Computed values

r2SCAN shifted to the HSE06 gap predicts that Li₆O(AsO₄)Br (F-43m) has a lowest photon energy with direct absorption coefficient α_dir ≥ 10 μm⁻¹ of 7.03 eV, a direct optical absorption coefficient α at λ = 589 nm of 0.00 per μm and a photovoltaic efficiency limit of a 0.5 μm film from direct optical transitions of 0.0 %.
r2SCAN+rVV10 shifted to the HSE06 gap gives Rb2AgLuI6 (Fm-3m) a lowest photon energy with direct absorption coefficient α_dir ≥ 10 μm⁻¹ of 4.19 eV, a direct optical absorption coefficient α at λ = 589 nm of 0.00 per μm and a photovoltaic efficiency limit of a 0.5 μm film from direct optical transitions of 0.6 %.
r2SCAN shifted to the HSE06 gap predicts that Cd₄Al₆MoO₁₆ (I-43m) has a lowest photon energy with direct absorption coefficient α_dir ≥ 10 μm⁻¹ of 5.91 eV, a direct optical absorption coefficient α at λ = 589 nm of 0.00 per μm and a photovoltaic efficiency limit of a 0.5 μm film from direct optical transitions of 0.0 %.
r2SCAN+U shifted to the HSE06 gap gives Mn(NO3)2 (Pa-3) a lowest photon energy with direct absorption coefficient α_dir ≥ 10 μm⁻¹ of 6.15 eV, a direct optical absorption coefficient α at λ = 589 nm of 0.00 per μm and a photovoltaic efficiency limit of a 0.5 μm film from direct optical transitions of 0.0 %.
r2SCAN+rVV10 shifted to the HSE06 gap predicts that Rb₂PoCl₆ (Fm-3m) has a lowest photon energy with direct absorption coefficient α_dir ≥ 10 μm⁻¹ of 4.29 eV, a direct optical absorption coefficient α at λ = 589 nm of 0.00 per μm and a photovoltaic efficiency limit of a 0.5 μm film from direct optical transitions of 0.0 %.
r2SCAN shifted to the HSE06 gap predicts that Cs₂KTmF₆ (Fm-3m) has a lowest photon energy with direct absorption coefficient α_dir ≥ 10 μm⁻¹ of 9.81 eV, a direct optical absorption coefficient α at λ = 589 nm of 0.00 per μm and a photovoltaic efficiency limit of a 0.5 μm film from direct optical transitions of 0.0 %.
r2SCAN shifted to the HSE06 gap predicts that HfOSe (P2₁3) has a lowest photon energy with direct absorption coefficient α_dir ≥ 10 μm⁻¹ of 4.21 eV, a direct optical absorption coefficient α at λ = 589 nm of 0.00 per μm and a photovoltaic efficiency limit of a 0.5 μm film from direct optical transitions of 0.0 %.
r2SCAN+rVV10 shifted to the HSE06 gap gives Tl₆MgBr₈ (Fm-3m) a lowest photon energy with direct absorption coefficient α_dir ≥ 10 μm⁻¹ of 3.87 eV, a direct optical absorption coefficient α at λ = 589 nm of 0.00 per μm and a photovoltaic efficiency limit of a 0.5 μm film from direct optical transitions of 3.3 %.
r2SCAN+rVV10 shifted to the HSE06 gap gives Cs₃SbS₃ (P2₁3) a lowest photon energy with direct absorption coefficient α_dir ≥ 10 μm⁻¹ of 3.60 eV, a direct optical absorption coefficient α at λ = 589 nm of 0.00 per μm and a photovoltaic efficiency limit of a 0.5 μm film from direct optical transitions of 0.9 %.
r2SCAN+rVV10 shifted to the HSE06 gap gives RbRuHCl₆ (P-1) a lowest photon energy with direct absorption coefficient α_dir ≥ 10 μm⁻¹ of 1.96 eV and a photovoltaic efficiency limit of a 0.5 μm film from direct optical transitions of 25.8 %.
r2SCAN+rVV10 shifted to the HSE06 gap gives Zr₂I₃Cl₃ (P-62m) a lowest photon energy with direct absorption coefficient α_dir ≥ 10 μm⁻¹ of 1.23 eV and a photovoltaic efficiency limit of a 0.5 μm film from direct optical transitions of 23.8 %.
r2SCAN+rVV10 shifted to the HSE06 gap gives Cs₂PaBr₆ (Fm-3m) a lowest photon energy with direct absorption coefficient α_dir ≥ 10 μm⁻¹ of 6.17 eV, a direct optical absorption coefficient α at λ = 589 nm of 0.00 per μm and a photovoltaic efficiency limit of a 0.5 μm film from direct optical transitions of 0.0 %.
r2SCAN shifted to the HSE06 gap gives Ba₃O₂(AsO₄) (Cmc2₁) a lowest photon energy with direct absorption coefficient α_dir ≥ 10 μm⁻¹ of 1.26 eV and a photovoltaic efficiency limit of a 0.5 μm film from direct optical transitions of 29.7 %.
r2SCAN shifted to the HSE06 gap gives Cd₄Al₆O₁₂Se (I-43m) a lowest photon energy with direct absorption coefficient α_dir ≥ 10 μm⁻¹ of 4.63 eV, a direct optical absorption coefficient α at λ = 589 nm of 0.00 per μm and a photovoltaic efficiency limit of a 0.5 μm film from direct optical transitions of 0.0 %.
r2SCAN shifted to the HSE06 gap gives Fr₂Cu₂F₇ (C2/m) a lowest photon energy with direct absorption coefficient α_dir ≥ 10 μm⁻¹ of 1.08 eV and a photovoltaic efficiency limit of a 0.5 μm film from direct optical transitions of 28.2 %.
r2SCAN shifted to the HSE06 gap gives cubic Yb₂O₃ a lowest photon energy with direct absorption coefficient α_dir ≥ 10 μm⁻¹ of 4.69 eV, a direct optical absorption coefficient α at λ = 589 nm of 0.00 per μm and a photovoltaic efficiency limit of a 0.5 μm film from direct optical transitions of 0.0 %.
r2SCAN+rVV10 shifted to the HSE06 gap predicts that Cs₂PoCl₆ (Fm-3m) has a lowest photon energy with direct absorption coefficient α_dir ≥ 10 μm⁻¹ of 4.34 eV, a direct optical absorption coefficient α at λ = 589 nm of 0.00 per μm and a photovoltaic efficiency limit of a 0.5 μm film from direct optical transitions of 0.0 %.
r2SCAN shifted to the HSE06 gap predicts that BaCaHfSnO6 (F-43m) has a lowest photon energy with direct absorption coefficient α_dir ≥ 10 μm⁻¹ of 6.42 eV, a direct optical absorption coefficient α at λ = 589 nm of 0.00 per μm and a photovoltaic efficiency limit of a 0.5 μm film from direct optical transitions of 0.0 %.
r2SCAN+rVV10 shifted to the HSE06 gap gives C₁₈H₃₂N₈O₆PtS₄ (P-1) a lowest photon energy with direct absorption coefficient α_dir ≥ 10 μm⁻¹ of 2.00 eV and a photovoltaic efficiency limit of a 0.5 μm film from direct optical transitions of 18.9 %.
r2SCAN+U shifted to the HSE06 gap predicts that cubic Rb₂MnF₆ has a lowest photon energy with direct absorption coefficient α_dir ≥ 10 μm⁻¹ of 6.62 eV, a direct optical absorption coefficient α at λ = 589 nm of 0.00 per μm and a photovoltaic efficiency limit of a 0.5 μm film from direct optical transitions of 0.0 %.
r2SCAN shifted to the HSE06 gap predicts that Cs₃(NH₃)₄H₃ (I-43d) has a lowest photon energy with direct absorption coefficient α_dir ≥ 10 μm⁻¹ of 5.33 eV, a direct optical absorption coefficient α at λ = 589 nm of 0.00 per μm and a photovoltaic efficiency limit of a 0.5 μm film from direct optical transitions of 0.0 %.
r2SCAN shifted to the HSE06 gap predicts that Sr₂RhPaO₆ (Fm-3m) has a lowest photon energy with direct absorption coefficient α_dir ≥ 10 μm⁻¹ of 4.54 eV, a direct optical absorption coefficient α at λ = 589 nm of 0.00 per μm and a photovoltaic efficiency limit of a 0.5 μm film from direct optical transitions of 0.0 %.
r2SCAN+U shifted to the HSE06 gap predicts that Mg3MnO4 (Pm-3m) has a lowest photon energy with direct absorption coefficient α_dir ≥ 10 μm⁻¹ of 5.40 eV, a direct optical absorption coefficient α at λ = 589 nm of 0.00 per μm and a photovoltaic efficiency limit of a 0.5 μm film from direct optical transitions of 0.0 %.
r2SCAN+U shifted to the HSE06 gap gives CaMo₂O₄ (Fd-3m) a lowest photon energy with direct absorption coefficient α_dir ≥ 10 μm⁻¹ of 4.04 eV, a direct optical absorption coefficient α at λ = 589 nm of 0.00 per μm and a photovoltaic efficiency limit of a 0.5 μm film from direct optical transitions of 1.6 %.
r2SCAN+U shifted to the HSE06 gap predicts that Co₄B₆O₁₃ (I-43m) has a lowest photon energy with direct absorption coefficient α_dir ≥ 10 μm⁻¹ of 5.07 eV, a direct optical absorption coefficient α at λ = 589 nm of 0.00 per μm and a photovoltaic efficiency limit of a 0.5 μm film from direct optical transitions of 0.0 %.
r2SCAN shifted to the HSE06 gap gives LiSc5S8 (F-43m) a lowest photon energy with direct absorption coefficient α_dir ≥ 10 μm⁻¹ of 3.53 eV, a direct optical absorption coefficient α at λ = 589 nm of 0.00 per μm and a photovoltaic efficiency limit of a 0.5 μm film from direct optical transitions of 3.2 %.
r2SCAN+rVV10 shifted to the HSE06 gap predicts that Tl₆CdI₂Br₆ (Fm-3m) has a lowest photon energy with direct absorption coefficient α_dir ≥ 10 μm⁻¹ of 3.85 eV, a direct optical absorption coefficient α at λ = 589 nm of 0.00 per μm and a photovoltaic efficiency limit of a 0.5 μm film from direct optical transitions of 2.8 %.
r2SCAN+U+rVV10 shifted to the HSE06 gap predicts that Cs₂KCrCl₆ (Fm-3m) has a lowest photon energy with direct absorption coefficient α_dir ≥ 10 μm⁻¹ of 4.78 eV, a direct optical absorption coefficient α at λ = 589 nm of 0.00 per μm and a photovoltaic efficiency limit of a 0.5 μm film from direct optical transitions of 0.0 %.
r2SCAN shifted to the HSE06 gap predicts that Y₄O₄Te₃ (Amm2) has a lowest photon energy with direct absorption coefficient α_dir ≥ 10 μm⁻¹ of 1.68 eV and a photovoltaic efficiency limit of a 0.5 μm film from direct optical transitions of 17.8 %.
r2SCAN shifted to the HSE06 gap gives Fr₃CoH₆ (Fm-3m) a lowest photon energy with direct absorption coefficient α_dir ≥ 10 μm⁻¹ of 5.83 eV, a direct optical absorption coefficient α at λ = 589 nm of 0.00 per μm and a photovoltaic efficiency limit of a 0.5 μm film from direct optical transitions of 0.0 %.
r2SCAN+U shifted to the HSE06 gap predicts that elpasolite-type K2LiFeF6 (Fm-3m) has a lowest photon energy with direct absorption coefficient α_dir ≥ 10 μm⁻¹ of 6.33 eV, a direct optical absorption coefficient α at λ = 589 nm of 0.00 per μm and a photovoltaic efficiency limit of a 0.5 μm film from direct optical transitions of 0.0 %.
r2SCAN shifted to the HSE06 gap gives Sr₂InVO₆ (Fm-3m) a lowest photon energy with direct absorption coefficient α_dir ≥ 10 μm⁻¹ of 3.58 eV, a direct optical absorption coefficient α at λ = 589 nm of 0.00 per μm and a photovoltaic efficiency limit of a 0.5 μm film from direct optical transitions of 2.4 %.